Formula & Method & Log10 of the contact resistivity in Ω cm² \\
\hline
S replacing Si in atomic layer 4 of the interface between amorphous Ti$_{0.50}$(Si,Ge)0.50 and Si$_{0.5}$Ge$_{0.5}$ (site 3, coordinated to 2 Ge and 2 Si, wide sample 3) & a tunnelling model on r2SCAN (VASP, relaxed) & -9.29 \\
B for Si in plane 1 (site 5, with 1 Ti and 4 Si as neighbours) at a contact of amorphous Ti0.50Si0.50 on Si, wide sample 6 & a tunnelling model on r2SCAN (VASP, relaxed) & -9.03 \\
indium dopant replacing silicon at site 8 of atomic plane 4 (coordinated by 4 Si) at the interface between silicon and amorphous Ti$_{0.50}$Si$_{0.50}$, wide sample 9 & a tunnelling model on HSE06 with spin–orbit coupling & -9.08 \\
Al-for-Si substitution on the amorphous side of the Ti$_{0.50}$(Si,Ge)0.50/Si$_{0.5}$Ge$_{0.5}$ junction (sample 3, site 7, local environment: 5 Ti, 2 Ge, 1 Si) & a tunnelling model on r2SCAN (our DFT code, unrelaxed, k points: 4) & -9.07 \\
Sb-for-Si substitution in layer 3 of a-Ti$_{0.33}$(Si,Ge)0.67/Si$_{0.5}$Ge$_{0.5}$ interface sample 3 (site 1, NN: 1 Ge + 3 Si) & a tunnelling model on r2SCAN (VASP, relaxed) & -9.54 \\
a-Ti$_{0.50}$Si$_{0.50}$/Si (contact sample 17, dopant: Ga_Si, plane 3, site 1, NN: 4 Si) & a tunnelling model on r2SCAN (VASP, relaxed) & -9.28 \\
Ga replacing Si in atomic layer 2 of the interface between amorphous Ti$_{0.50}$(Si,Ge)0.50 and Si$_{0.5}$Ge$_{0.5}$ (site 3, coordinated to 2 Ge and 2 Si, wide sample 6) & a tunnelling model on r2SCAN (VASP, relaxed) & -9.25 \\
Se for Si in plane 2 (site 1, with 4 Si as neighbours) at a contact of amorphous Ti0.50Si0.50 on Si, sample 20 & a tunnelling model on r2SCAN (our DFT code, unrelaxed) & -9.51 \\
As for Si in plane 2 (site 2, with 1 Ti and 4 Si as neighbours) at a contact of amorphous Ti0.50Si0.50 on Si, sample 26 & a tunnelling model on HSE06 with spin–orbit coupling & -9.34 \\
a-Ti$_{0.50}$Si$_{0.50}$/Si (contact sample 9, dopant: Al_Si, plane 4, site 4, NN: 4 Si) & a tunnelling model on r2SCAN (VASP, relaxed) & -9.21 \\
P for Si in plane 2 (site 4, with 3 Ti and 3 Si as neighbours) at a contact of amorphous Ti0.50Si0.50 on Si, sample 17 & a tunnelling model on r2SCAN (VASP, relaxed) & -9.30 \\
B for Si in plane 4 (site 1, with 4 Si as neighbours) at a contact of amorphous Zr0.50Si0.50 on Si, sample 3 & a tunnelling model on r2SCAN (VASP, relaxed) & -9.35 \\
S-for-Si substitution in layer 1 of a-Ti$_{0.50}$Si$_{0.50}$/Si interface sample 13 (site 2, NN: 2 Ti + 3 Si) & a tunnelling model on HSE06 with spin–orbit coupling & -9.28 \\
amorphous Ti$_{0.62}$(Si,Ge)0.38 contact on Si$_{0.5}$Ge$_{0.5}$ (sample 1) with P in place of the plane-1 Si atom at site 3 (adjacent to 2 Ti, 1 Ge and 2 Si) & a tunnelling model on r2SCAN (VASP, relaxed) & -9.18 \\
a-Ti$_{0.50}$Si$_{0.50}$/Si (contact sample 14, dopant: Sb_Si, plane 4, site 1, NN: 4 Si) & a tunnelling model on r2SCAN (VASP, relaxed, k points: 4, spin orbit: False) & -9.48 \\
As for Si in plane 1 (site 1, with 3 Ti, 2 Ge and 1 Si as neighbours) at a contact of amorphous Ti0.62(Si,Ge)0.38 on Si0.5Ge0.5, sample 3 & a tunnelling model on r2SCAN (VASP, relaxed) & -9.06 \\